rhombohedral ZnMnF6 in R-3 by HSE06 => high-frequency dielectric constant 2.71, refractive index n 1.65, n_max − n_min 0.023, electronic zero-frequency reflectivity R(0) 0.060, electronic polarizability 8.12 Å³ per formula unit
monoclinic AuGeAs in C2, T/K = 600 by r2SCAN => lattice thermal conductivity along the a axis within a single 100 nm grain 3.7 W/(m K), lattice contribution to the thermal conductivity along b within one grain of size 100 nm 5.8 W/(m K), intragrain lattice thermal conductivity along c for a grain size of 100 nm 6.4 W/(m K)
hexagonal LaAgPb in P6_3mc, hole-type charge carriers by r2SCAN + spin-orbit coupling (remark: The undoped crystal's own electrons and holes change the coefficient by 10 μV/K or more up to 10²⁰ per cm³ at 300 K, up to 10²⁰ at 600 K and up to 10²⁰ at 900 K, and the second set's often at heavier doping and lower temperature too. Those values, of which some even have their sign reversed, hang on the overlap, and on giving electrons and holes the same relaxation time. r2SCAN can close a real gap) => thermopower at 900 K for a doping level of 1e+18 cm⁻³ -36 μV K⁻¹, thermopower at 900 K for a doping level of 1e+19 cm⁻³ -34 μV K⁻¹, thermopower at 900 K for a doping level of 1e+20 cm⁻³ -15 μV K⁻¹, thermopower at 900 K for a doping level of 1e+21 cm⁻³ 69 μV K⁻¹
orthorhombic NiIn2S4 (nickel indium sulfide) in Imma, T/K = 600 by r2SCAN => cubic anharmonic force as a percentage of the harmonic force at classical thermal displacements 27, % of heat-carrying phonon scattering from 4ph processes 12, percent of lattice heat conduction due to interband phonon tunneling 7